a Se vacancy near the interface of amorphous Al2O3 on monolayer WSe2, 1.5 Å into the monolayer WSe2 from interface 2, at a site bonded to 3 W by r²SCAN+rVV10 (remark: one site in one model; the same calculation in HSE06 missed its lab check) -> transition level above valence band of monolayer WSe2 (0/-1) 1.04 eV
interstitial O atom close to the interface of amorphous HfO2 with single-layer WSe2, 0.2 Å into the monolayer WSe2 from interface 1, bonded to 1 Hf + 1 Se at charge 0, bonded to 3 Hf at charge -2 by HISS (remark: one site in one model; one charge is only metastable; the defect moves or rebonds away from this site; its depth differs with its charge; the same calculation in HSE06 missed its lab check) -> transition level above valence band of monolayer WSe2 (-1/-2) -1.26 eV